DFT results

rev-vdW-DF2//r2SCAN+rVV10 run on bare molybdenum(110), reaction [C4H9S]* + MoOF4 → F* + [C4H9S]MoOF3* at a full inhibitor layer of butanethiol (bound by BuSH → C4H9S* + ½ H2; 5.9 per nm²), 1.54 nm² cell (remark: not checked against measurements) finished: ΔEr for forming the adsorbed products from the non-interacting reactants = -0.29 eV, energy of the separated products relative to the separated reactants = 1.85 eV
r2SCAN+rVV10//rev-vdW-DF2 run on the reaction cyclo[CH(SiCl)CHCHCHCH]* → cyclo[CH(Si)CHCHCHCH]* + Cl* on Si-terminated TaSi2(10-12) (remark: not checked against measurements) finished: ΔEr (each adsorbed species calculated separately) = -0.53 eV
optB88-vdW//rev-vdW-DF2 run on reaction C2H4* → 2 CH2* on Al-terminated θ-CuAl2(001) (remark: not checked against measurements) finished: ΔEr (each adsorbed species calculated separately) = -0.69 eV
r2SCAN+rVV10//rev-vdW-DF2 run on reaction Rh(acac)(CO)2* + H* → Rh(CO)2* + Hacac* on Si-terminated MnP-type RhSi(011) (axes b < a < c), Hacac: acetylacetone (enol), acac: acetylacetonate (remark: this method puts whole depositions too far uphill) finished: ΔEr (each adsorbed species calculated separately) = -0.35 eV